First-principles data

1. CoFe$_2$Ni$_3$ (Cmmm): PBEsol mean atomic volume 10.7 Å³ per atom
2. Ca$_2$GaNi$_3$Si$_4$ (P$\bar{4}$m2), Ca-site Sc, 1-in-8 replacement: HSE06 density of states within about 0.4 eV of the Fermi energy 0.281 states/eV per atom
3. Ca$_3$MgN (Pm$\bar{3}$m), Mg-site Bi, 1-in-8 replacement: vdW-DF-cx density of states within about 0.4 eV of the Fermi energy 0.664 states/eV per atom
4. CdPb$_3$S$_2$Se$_2$ (R$\bar{3}$m), (10$\bar{1}$0)-oriented surface, d$_{slab}$ = 6.0 Å: r²SCAN+rVV10 ionization energy 4.97 eV
5. NiF$_3$ (nickel(III) fluoride), slab model of the (11$\bar{2}$0) surface, thickness ~10 Å, Cl replacing the outermost F atoms: HSE06 ionization energy 7.77 eV
6. Cd$_3$STe$_3$Zn (Amm2), neutral missing Te atom (next to 3 Cd and 1 Zn), 32-atom supercell, referenced to the pure elements: r2SCAN formation energy 1.87 eV
7. Br$_5$Cs$_2$GeI (I4mm): r2SCAN mean atomic volume 37.0 Å³ per atom
8. Rh$_2$Sr$_3$Zn (R$\bar{3}$c), Sr-site Ba, 1-in-12 replacement: PET-OMat-S (machine-learned potential) substitution energy E$_{sub}$ 0.13 eV